Simulation summary

When HfSi2C3 (I-4m2) is calculated with DFT (r2SCAN) (remark: doubtful), the hole mass (harmonic mean over directions) is 0.626 m_e.

We ran SCAN on Ga2PAs (Pmn21) and found that its hole mass (harmonic mean over directions) is 0.183 m_e.

We ran DFT-PBE on Cu3In2AlO6 (C2/m) (biaxially strained by +4.5% in the (010) plane) (remark: doubtful) and found that its hole mass (harmonic mean over directions) is 1.320 m_e.

When a sheet of WMoSe3Te (-0.75% uniaxial strain in its plane, at right angles to a shortest lattice vector) is calculated with DFT (r2SCAN), the hole mass (harmonic mean over directions) is 0.551 m_e.